{"compound": "pristine AlN (10-10) facet", "system": "surface Al atom (bonded to 3 N, and to N of the adsorbate; 0.1 Å above the adsorbate-free surface's top heavy atom) beside intact adsorbed SiH3(NMe2), θ = 1.08 nm⁻²", "method": "r²SCAN ΔSCF on r²SCAN+rVV10 geometries", "remark": "its lab check passed, but had no case like this; its calibration, in a metal, may not carry over; at best metastable, as a reacted form is lower", "Al 2p3/2 core-level binding energy (CLBE, from the surface's pre-adsorption vacuum level, aligned to one measured peak) [eV]": 77.92}
{"compound": "clean α-Al2O3(0001)", "system": "surface Al atom (bonded to 3 O, and to Cl of the adsorbate; 0.3 Å above the adsorbate-free surface's top heavy atom) beside intact adsorbed WOCl4, θ = 0.73 nm⁻²", "method": "PBEsol ΔSCF on r²SCAN+rVV10 geometries", "remark": "its lab check passed, but had no case like this; partly dissociated, with a bond stretched by over 18%; its calibration, in a metal, may not carry over; at best metastable, as a reacted form is lower; a bond of the surface opens", "Al 2p3/2 core-level binding energy (CLBE, from the surface's pre-adsorption vacuum level, aligned to one measured peak) [eV]": 78.70}
{"compound": "clean Al(111)", "system": "Al atom (in C2H6Al; bonded to 2 C, and to 2 Al of the surface) of the adsorbed product of the step AlHMe2 → AlMe2* + H*, θ = 0.91 nm⁻²", "method": "RPBE ΔSCF on r²SCAN+rVV10 geometries", "remark": "its lab check passed, but had no case like this; the product may have lower forms", "E_B(Al 2p3/2) (E_F = 0, calibrated to one experimental line) [eV]": 72.38, "ΔE_B(Al 2p3/2) relative to the substrate line [eV]": -0.26}
{"compound": "hydroxyl-terminated hexagonal La2O3(0001) with a surface OH density of 10.0 nm⁻²", "system": "Al atom (in CH3AlCl; bonded to C and Cl, and to 2 O of the surface) of the adsorbed product of the step O-H* + AlMe2Cl → O-AlMeCl* + CH4, θ = 0.83 nm⁻²", "method": "PBEsol ΔSCF on r²SCAN+rVV10 geometries", "remark": "its lab check passed, but had no case like this; one of several forms of this termination; the surface is metastable, as it has a lower form; its calibration, in a metal, may not carry over; the product may have lower forms; a little less sure, as it converged slowly", "Al 2p3/2 core-level binding energy (CLBE, from the surface's pre-adsorption vacuum level, aligned to one measured peak) [eV]": 77.04}